Simulation summary

Li2Sn(OH)6 [P21/c], at 300 K
functional: DFT (r2SCAN)
lattice thermal conductivity within one 100 nm grain (a): 4.2 W/(m K)
lattice thermal conductivity within one 100 nm grain (b): 3.1 W/(m K)
lattice thermal conductivity within one 100 nm grain (c): 3.1 W/(m K)

Ba3Ir2O9 (barium iridium oxide) [R-3c, #167], T = 300 K
functional: DFT (r2SCAN)
lattice thermal conductivity within one 100 nm grain (a): 1.6 W/(m K)
lattice thermal conductivity within one 100 nm grain (b): 1.6 W/(m K)
lattice thermal conductivity within one 100 nm grain (c): 1.7 W/(m K)